## CaP [No. 189]
HSE06+SOC results
σ/τ (undoped, 600 K): 0.00051 ×10¹⁸ per Ω m s
σ/τ (undoped, 900 K): 0.024 ×10¹⁸ per Ω m s

## Sr3SiO [Imma]
HSE06+SOC results
σ_aa/τ at zero doping and T = 300 K: 1.4e-05 ×10¹⁸ per Ω m s
σ_aa/τ at zero doping and T = 600 K: 0.013 ×10¹⁸ per Ω m s
σ_aa/τ at zero doping and T = 900 K: 0.17 ×10¹⁸ per Ω m s
undoped electrical conductivity over relaxation time along the b axis at 300 K: 1.3e-05 ×10¹⁸ per Ω m s
undoped electrical conductivity over relaxation time along the b axis at 600 K: 0.013 ×10¹⁸ per Ω m s
undoped electrical conductivity over relaxation time along the b axis at 900 K: 0.18 ×10¹⁸ per Ω m s